First-principles data

## Ge3N4 (trigermanium tetranitride), (0001) thin film, about 8 Å thick
HSEsol results
computed band gap: 1.94 eV

## CaAuAl (space group P-62m)
HSE06 hybrid DFT results
computed band gap: 0.00 eV